Task: estimate the PBEsol result for monoclinic Au$_3$CuAg$_2$ in C2/m (remark: doubtful).
Answer: density 15.07 g/cm³

Q: What does PBEsol give for Bi2Sb4As3Se3 in P-1?
A: The density is 7.457 g/cm³, the mean distance to the nearest neighbour is 2.882 Å, the lattice constant a is 6.881 Å, the lattice constant b is 6.931 Å, the lattice constant c is 7.420 Å and the mean distance from Bi to its 6 nearest neighbours is 2.992 Å.

Task: estimate the HSE06 result for tetragonal Ca$_2$IrH$_5$ in I4mm.
Answer: density 4.873 g/cm³, mean distance to the nearest neighbour 1.893 Å, lattice constant a 5.038 Å, lattice constant c 7.450 Å and mean distance from the Ca site to its 10 nearest neighbours 2.568 Å
Experimentally, Ca2IrH5 (fluorite-type metal lattice, Fm-3m) has a density of 4.8 g/cm³.

Task: estimate the r2SCAN result for tetragonal MoRh in P4/mmm.
Answer: density 11.36 g/cm³, mean distance to the nearest neighbour 2.731 Å, lattice constant a 2.731 Å, lattice constant c 3.897 Å and shortest distance from Rh to another atom 2.731 Å

Task: estimate the r2SCAN result for monoclinic AgCuGa$_2$Te$_2$S$_2$ in C2.
Answer: density 5.445 g/cm³, mean distance to the nearest neighbour 2.408 Å, lattice constant a 13.06 Å, lattice constant b 5.677 Å, lattice constant c 5.700 Å and β of the conventional cell 114.5 °

Q: What does HSE06 give for monoclinic Al$_2$B$_4$As$_3$P$_3$ in Cm?
A: The density is 3.737 g/cm³, the mean distance to the nearest neighbour is 2.068 Å, the lattice constant a is 18.58 Å, the lattice constant b is 3.479 Å, the lattice constant c is 6.030 Å and the β of the conventional cell is 108.9 °.

Q: What does r2SCAN give for Y5Si2O12 in C2/m?
A: The density is 4.985 g/cm³, the mean distance to the nearest neighbour is 2.011 Å, the lattice constant a is 12.06 Å, the lattice constant b is 5.582 Å, the lattice constant c is 7.172 Å and the β of the conventional cell is 107.1 °.

Q: What does r2SCAN give for tetragonal KCd$_4$Sb$_3$ in P4/mmm?
A: The density is 5.685 g/cm³, the mean distance to the nearest neighbour is 3.030 Å, the lattice constant a is 4.701 Å, the lattice constant c is 11.29 Å and the mean distance from the Cd site to its 9 nearest neighbours is 3.211 Å.

Q: What does r2SCAN give for B2 RuAl (under biaxial strain of +1% in the (110) plane)?
A: The density is 7.918 g/cm³, the mean distance to the nearest neighbour is 2.579 Å, the shortest distance from Al to its first shell of neighbours is 2.579 Å, the longest distance from Al to its first shell of neighbours is 2.608 Å and the strain normal to the (110) plane is -0.695 %.
As measured, unstrained RuAl (B2, Pm-3m) has a density of 7.95 g/cm³.

Task: estimate the r2SCAN result for Cs4SeTe in R-3m.
Answer: density 3.707 g/cm³, mean distance to the nearest neighbour 3.702 Å, lattice constant a 6.156 Å, lattice constant c 30.22 Å and mean distance from the Cs site to its first shell of neighbours 3.993 Å

Q: What does r2SCAN+D3(BJ) give for Ti3Te5Se in P31m?
A: The density is 6.047 g/cm³, the mean distance to the nearest neighbour is 2.662 Å, the lattice constant a is 6.477 Å, the lattice constant c is 6.504 Å, the mean distance from Te to its 3 nearest neighbours is 2.761 Å and the mean distance from Se to its 3 nearest neighbours is 2.546 Å.

Q: What does r2SCAN give for orthorhombic MgHf$_2$O$_5$ in Cmcm?
A: The density is 7.233 g/cm³, the mean distance to the nearest neighbour is 2.015 Å, the lattice constant a is 3.953 Å, the lattice constant b is 10.30 Å, the lattice constant c is 10.41 Å and the mean distance from Hf to its 6 nearest neighbours is 2.091 Å.

Q: What does r2SCAN give for chalcopyrite CuInTe$_2$?
A: The density is 5.936 g/cm³, the mean distance to the nearest neighbour is 2.646 Å, the lattice constant a is 6.233 Å, the lattice constant c is 12.49 Å and the mean distance from Cu to its 4 nearest neighbours is 2.585 Å.
As measured, it has a density of 6.1 g/cm³ (chalcopyrite) and a = 6.179, c = 12.365 Å (chalcopyrite, 298 K).

Q: What does PBEsol give for cubic K$_3$SH in Pm$\bar{3}$m?
A: The density is 2.001 g/cm³, the mean distance to the nearest neighbour is 2.706 Å, the lattice constant a is 4.997 Å and the mean distance from the K site to its 2 nearest neighbours is 2.499 Å.

Q: What does rVV10 give for monoclinic MoPt$_2$Se$_4$Te$_2$ in C2/m?
A: The density is 8.020 g/cm³, the mean distance to the nearest neighbour is 2.630 Å, the lattice constant a is 6.823 Å, the lattice constant b is 11.55 Å, the lattice constant c is 5.569 Å and the β of the conventional cell is 93.72 °.

Task: estimate the r2SCAN result for orthorhombic Sr$_2$Ag$_2$AsPO$_8$ in Amm2.
Answer: density 5.066 g/cm³, mean distance to the nearest neighbour 1.843 Å, lattice constant a 7.177 Å, lattice constant b 5.983 Å, lattice constant c 9.539 Å and mean distance from P to its 4 nearest neighbours 1.551 Å